First-principles data

monoclinic HfO2 in P21/c, F atom occupying an O lattice site neighboring a S atom occupying an O lattice site (F_O–S_O), charge 0, spin 1/2, on the O site with 3 Hf at a mean 2.08 Å and the O site with 3 Hf at a mean 2.08 Å, about C1 symmetry, nucleus: Hf with 7 O at 2.04 to 2.27 Å, 5.61 Å from the atom with the most spin by PBEsol on HSE06 geometries (remark: hardly checked against measurements for such a metal; this charge is never the stable one; the orbital term is left out, and may be large; the isotropic part lacks core polarization) → isotropic hyperfine coupling constant of ¹⁷⁷Hf 12.3 MHz, dipolar ¹⁷⁷Hf hyperfine coupling constant T (A∥ = a_iso + 2T) -0.37 MHz